Computed values

According to PET-OMat-S (machine-learned potential), ordered In0.2Ga0.8Sb (No. 160) (under biaxial strain of -2% in the (0001) plane) has a volume of 30.4 Å³/atom.
According to r²SCAN, AlGa2N3 (No. 119) has a mean electron effective mass of 0.23 m_e.
At the PET-OMat-S+D3(BJ) (machine-learned potential) level, wurtzite gallium nitride (No. 186) (under biaxial strain of +1.5% in the (0001) plane) shows an energy relative to the unstrained cell of 6.700 meV/atom and a mean in-plane stress, positive in tension of 6.087 GPa.
At the rVV10 level, RbKAl2Cl8 (No. 65) shows a formation energy of -1.81 eV/atom.
At the GGA-PBEsol level, GeSi2N4 (No. 74) (+1.2% uniaxial deformation along [100]) shows a volume of 8.9 Å³/atom.
According to r²SCAN, K2MnSe2O7 (P-421m) has a largest spin moment on one atom of 4.480 μB.
At the GLLB-SC level, CaZn3O4 (No. 121) (+1% uniaxial deformation along [100]) shows a mean electron effective mass of 0.34 m_e.
At the PBE0 level, LaScB2O6 (R-3) shows a calculated band gap of 7.50 eV.